* Ga1 Ge1 O3 (R$\bar{3}$): HSE06 hybrid DFT complexity factor of the electrons in HSE06 1, electron mass in HSE06, in the lightest direction 0.64 mₑ, electron mass in HSE06, in the heaviest direction 1.11 mₑ, least vertical distance from the electrons' band to the next, near its edge, in HSE06 2.48 eV, assured complexity factor of the electrons in HSE06 1, assured density-of-states mass of the electrons in HSE06 0.73 mₑ